DFT results

ωB97M-V/C-PCM//B3LYP-D4 run on splitting of the Si–N linkage of Si(OSiH3)2(OH)-NHSiH3 (a molecular model of silicon oxynitride) by a molecule of H3PO4 in aqueous media, associative pathway, 3 additional explicit waters, etchant concentration 1 mol/L (remark: this method missed its lab check) finished: ΔG of the reactant complex vs. separated reactants (25 °C) = 28.9 kJ mol⁻¹, ΔG_TS1 relative to the sum of the isolated reactants (Si–O bond making, T = 25 °C) = 42.8 kJ mol⁻¹, ΔG(separated reactants → intermediate adduct) at 25 °C = 13.7 kJ mol⁻¹, G(TS2) − G(separated reactants) for the Si–N bond-breaking step at 25 °C = 15.5 kJ mol⁻¹, product-complex free energy at 25 °C, referenced to the free reactants = -26.0 kJ mol⁻¹
a collision-limit estimate on ωB97M(2)//PBE0-D3(BJ) run on gas-phase reaction BCl2(OMe) → BCl(OMe) + Cl (remark: not checked against measurements) finished: upper-bound log10 k(p→∞) at 200 °C, with k in s⁻¹ = -38.4, upper-bound log10 k(p→∞) at 300 °C, with k in s⁻¹ = -28.7, upper-bound log10 k(p→∞) at 400 °C, with k in s⁻¹ = -21.9
LAK on r²SCAN geometries run on amorphous indium gallium zinc oxide with an atomic ratio of In:Ga:Zn = 2:1:3, O atom (bonded to 1 In, 2 Ga and 1 Zn at 1.84 to 2.18 Å), quenched sample no. 2, free of defects (remark: such values missed their lab check; a learned potential made the glass) finished: ¹⁷O quadrupole coupling constant (C_Q) = 2.37 MHz
HSE06-D3(BJ)//r²SCAN+rVV10 run on amorphous Si3N4 with surface densities of 4.3 NH2 and 4.3 NH per nm², reaction N-H* + Mo(NtBu)2(NMe2)2 → N-Mo(NtBu)(NHtBu)(NMe2)2* (Mo(NtBu)2(NMe2)2 = bis(tert-butylimido)bis(dimethylamido)molybdenum), lateral cell area: 2.33 nm² (remark: r2SCAN+rVV10 missed its lab check on barriers; a lower path may exist; its edge-sharing tetrahedra may be unusually reactive; one patch of a glass that a learned potential made; the slab has a lower form) finished: surface reaction barrier starting from the adsorbed state = 1.57 eV, ETS − E(separated reactants) = 0.35 eV